Within DFT (PBEsol), MgAg2Al2 (space group P-1) is found to have a volume of 17 Å³ per atom.
Within hybrid DFT (HSE06), Ga substituting for Sn in Ta-Sn compound TaSn2 (space group I4/mcm) (site fraction 1/16) is found to have a substitution energy E_sub of -0.1 eV.
Within DFT (PBEsol), N substituting for O in CaCo3V4O12 (space group Im-3) (1 in 24) is found to have an electronic DOS in a window of about ±0.4 eV centered on the Fermi energy of 0.800 states/eV per atom, a spin polarisation near the Fermi level of -25.61 %, a net spin magnetisation per cell of 14.66 μ_B and a largest single-site spin moment (m_max) of 1.322 μ_B.
SrWO4 (strontium tungstate) (space group C2/c) was studied in vdW-DF-cx, where its calculated maximum bandgap in the neighbourhood of the Fermi energy equals 4.439 eV and its calculated ε(lowest unoccupied) − ε(highest occupied) equals 4.439 eV.
The (110) surface plane of anatase hafnia (film thickness 7.0 Å) was studied in DFT (PBEsol), where its ionization potential (IP) equals 5.9 eV.
Within rev-vdW-DF2, Ga8Te3Se5 (space group P3m1) is found to have a ΔEf of -0.4 eV/atom.
Within DFT (PBEsol), W substituting for Ge in Hf2Ge (space group I4/mcm) (1 in 8) is found to have a substitution energy E_sub of 3.5 eV.
The (110) surface of Ni3Te2Se4 (space group C2/m) (10.8 Å film) was studied in DFT (PBEsol), where its calculated VBM–CBM gap equals 0.0 eV.